HfZr2Co3 in P-3m1 / r²SCAN (remark: doubtful) / shear modulus (Hill average): 72.78 GPa / Young's modulus (Hill average): 185.9 GPa / elastic constant C11: 234.8 GPa / elastic constant C12: 89.29 GPa / elastic constant C13: 92.45 GPa / elastic constant C33: 232.2 GPa
La₃B₂N₄ in Immm / HSE (remark: doubtful: it includes the strain energy of another functional's geometry) / energy of formation: -1.39 eV/atom
HfTiSnS6 in R3, sheet, 2 layers / r²SCAN+D3(BJ) / cleavage energy: 0.34 J/m2
double perovskite MgLa₂GeO₆, Cr atom occupying a Ge lattice site, on 1 of 4 sublattice sites / r²SCAN / calculated widest gap near the Fermi level: 2.435 eV / calculated gap between filled and empty levels: 0.000 eV
Y2CN2O2 in P63/mmc, Si substituting for C, 1 in 6 / PBE0 / calculated widest gap near the Fermi level: 4.028 eV / calculated gap between filled and empty levels: 4.028 eV
InNbO3, neutral In vacancy in a sheet, 30-atom cell / HSE (remark: doubtful: differences from other cells or methods may come from unequal k-meshes, smearings or other settings) / largest spin moment on one atom: 0.175 μB
BaLaMn2S5 in P4/mmm / r²SCAN+rVV10 (remark: not the ground state) / density of states within about 0.4 eV of the Fermi level: 0.154 states/eV per atom / spin polarisation near the Fermi level: 97.03 % / largest spin moment on one atom: 4.072 μB
Al₅P₂AsSb₂ in Imm2 / TASK / hole mass (harmonic mean over directions): 0.323 m_e
SrMgLaIn (110) surface in P4mm, film thickness 8.4 Å / SevenNet-0 (machine-learned potential) / surface energy: 0.42 J/m2
YbNi₄P₂ in P4₂/mnm, neutral Ni vacancy, 28-atom supercell, referenced to the pure elements / r²SCAN (remark: doubtful) / defect formation energy: 1.32 eV
HgZn₃Se₂Te₂ in P3m1, Mg atom occupying a Zn lattice site (next to 4 Se), on 1 of 12 sublattice sites / HSE / substitution energy: -1.20 eV
MgIrZn2 in I-4m2 / PET-MAD-S 1.6 (machine-learned potential) / volume: 14.4 Å³/atom
Fe₆CoNi in R3̄m / r²SCAN / lattice constant a: 4.020 Å / lattice constant c: 19.72 Å
Hf2Zr2C3 in P-1, neutral C vacancy (next to 4 Hf and 2 Zr), 28-atom cell, from the pure elements / MACE-MPA-0 (machine-learned potential) / defect formation energy: 2.05 eV
Ba2LaTi2O7 in I4/mmm, neutral H interstitial, 24-atom cell, from the pure elements / HSE (remark: doubtful: it includes the strain energy of another functional's geometry) / defect formation energy: -0.53 eV
Fe₂NiGa in P4/mmm, neutral Ga vacancy, 32-atom supercell, referenced to the pure elements / GGA-PBEsol / defect formation energy: 3.11 eV
Co3Pt2Cu7 in P2/m / r²SCAN+rVV10 / net moment: 0.52 μB/atom
HfCuGeSi (101) surface in P4/nmm, film thickness 10.3 Å / HSE (remark: doubtful: it includes the strain energy of another functional's geometry) / surface energy: 1.87 J/m2
NaCu2H2Se2O10 in C2/m, neutral O vacancy (site 2 of 4), 34-atom cell / r²SCAN / net spin moment of the cell: 1.998 μB / largest spin moment on one atom: 0.450 μB
K₂RuF₂Cl₄ in C2/m, neutral H interstitial, calculated in a cell of 36 atoms / GGA-PBEsol / net spin moment of the cell: 9 μB / largest spin moment on one atom: 1.243 μB
CaPd₂In₇ (100) surface in I4/mmm, film thickness 6.9 Å / PET-OMat-S (machine-learned potential) / surface energy: 0.58 J/m2
LaNiO3 in Imma / r²SCAN / density of states within about 0.4 eV of the Fermi level: 0.112 states/eV per atom / spin polarisation near the Fermi level: 91.95 % / largest spin moment on one atom: 1.008 μB
Sn3Ge5Te8 in Cm / rev-vdW-DF2 / volume: 29.6 Å³/atom
Ge₄SeTe₃ in Cm, Br atom occupying a Se lattice site, on 1 of 4 sublattice sites / r²SCAN / substitution energy: 0.64 eV